First-principles data

B20 RuGe by SCAN -> V/N 14.1 A^3/atom
NiCo4Fe5 (space group P4/mmm), (001) plane strained biaxially by +0.5% by GGA-PBEsol -> unit-cell edge length a 2.833 Å, cell parameter along the c axis 13.71 Å, crystal density 8.656 g cm⁻³, mean nearest-neighbor separation 2.424 Å, shortest Co–neighbor distance in the first coordination shell 2.413 Å, distance from cobalt to the furthest atom in its first coordination sphere 2.833 Å
InGaAs2 (space group R-3m) by GGA-PBE -> V/N 21.7 A^3/atom
3R-lithium titanium disulfide by PET-OMat-S (machine-learned potential) -> elastic constant C44 33.43 GPa, ν_VRH 0.238, aggregate compressional wave velocity VP 6.147 km s⁻¹, transverse elastic wave velocity in the polycrystal 3.606 km s⁻¹, Debye temperature from elastic constants 471.6 K